First-principles data

At the r²SCAN+U+rVV10 level, CsPmMnBr6 (P312) shows a first-neighbor distance r(Mn–Br) of 2.71 angstrom, a first-neighbor distance r(Pm–Br) of 2.87 angstrom and a first-neighbor distance r(Cs–Br) of 3.56 angstrom.
According to r²SCAN+rVV10, monoclinic Sn$_{3}$Te$_{2}$Cl$_{2}$ (C2/m, #12) has a first-neighbor distance r(Sn–Cl) of 2.82 angstrom and a first-neighbor distance r(Sn–Te) of 2.94 angstrom.
At the r²SCAN+rVV10 level, Cs2AgU3Se8 (Cm) shows a first-neighbor distance r(Ag–Se) of 2.67 angstrom, a first-neighbor distance r(U–Se) of 2.76 angstrom and a first-neighbor distance r(Cs–Se) of 3.54 angstrom.
According to DFT-r2SCAN, AgAu8Zn2 (C2/m) has a first-neighbor distance r(Au–Zn) of 2.71 angstrom and a first-neighbor distance r(Ag–Au) of 2.82 angstrom.
At the DFT-r2SCAN level, tetragonal PdCoLa$_{2}$C (P4/mmm, #123) shows a first-neighbor distance r(Co–C) of 1.81 angstrom, a first-neighbor distance r(La–C) of 2.66 angstrom and a first-neighbor distance r(La–Pd) of 3.22 angstrom.
At the r²SCAN+U level, CuInGaO4 (R3m) shows a first-neighbor distance r(Ga–O) of 1.90 angstrom, a first-neighbor distance r(Cu–O) of 1.93 angstrom and a first-neighbor distance r(In–O) of 2.18 angstrom.
According to r²SCAN+rVV10, trigonal Cu$_{2}$LaBaSb$_{2}$ (P-3m1, #164) has a first-neighbor distance r(Cu–Sb) of 2.59 angstrom, a first-neighbor distance r(La–Cu) of 3.23 angstrom and a first-neighbor distance r(Ba–Sb) of 3.54 angstrom.
According to DFT-r2SCAN, monoclinic CoFeSb$_{4}$ (P2/m, #10) has a first-neighbor distance r(Fe–Sb) of 2.55 angstrom and a first-neighbor distance r(Co–Sb) of 2.58 angstrom.